First-principles data

h-BN (space group P63/mmc), Mg on B's site next to O on N's site, at the measured lattice, charge +1, spin 1/2, about Cs symmetry, nucleus: B with 3 N at 1.42 to 1.45 Å, 1.42 Å from the atom with the most spin, mean of 2 alike
functional: r2SCAN on HSE06 geometries
quadrupole coupling eQVzz/h of ¹¹B: 3.80 MHz
net spin on the atom (in its Voronoi cell): -0.001 electrons